Simulation summary

When a Re substitutional on Al in wurtzite AlN in P63mc (net spin 4 μB at charge 0 and 5 μB at charge -1, in a metastable form at charge 0) is calculated with HISS (remark: such values missed their lab check), the lattice relaxation energy in charge state 0, starting from the relaxed structure of charge state -1 is 0.95 eV, the Huang–Rhys factor in charge state 0, starting from the geometry of charge state -1 is 33, the effective phonon energy ħΩ in charge state 0, along the 0/-1 configuration coordinate is 24 meV, the lattice relaxation energy in charge state -1, starting from the relaxed structure of charge state 0 is 1.00 eV, the Huang–Rhys factor in charge state -1, starting from the geometry of charge state 0 is 33 and the effective phonon energy ħΩ in charge state -1, along the 0/-1 configuration coordinate is 25 meV.

When a C substitutional on O neighboring a F substitutional on O in α-quartz O2Si (net spin 1 μB at charge 0 and 0 μB at charge -1) is calculated with DD-r²SCAN (remark: such values missed their lab check), the lattice relaxation energy in charge state 0, starting from the relaxed structure of charge state -1 is 1.24 eV, the Huang–Rhys factor in charge state 0, starting from the geometry of charge state -1 is 20, the effective phonon energy ħΩ in charge state 0, along the 0/-1 configuration coordinate is 53 meV, the lattice relaxation energy in charge state -1, starting from the relaxed structure of charge state 0 is 1.25 eV, the Huang–Rhys factor in charge state -1, starting from the geometry of charge state 0 is 19 and the effective phonon energy ħΩ in charge state -1, along the 0/-1 configuration coordinate is 56 meV.